Computed values

Hf2ZrMoSi4 in Pmmm; PBE; density of states within about 0.2 eV of the Fermi level 0.575 states/eV per atom